DFT results

We ran MACE-MPA-0 (machine-learned potential) on Zr2IrAuSn2 in R3m and found that its ΔEf is -0.66 eV per atom.
When L10 AuNi is calculated with PBE, the ΔEf is 0.09 eV per atom.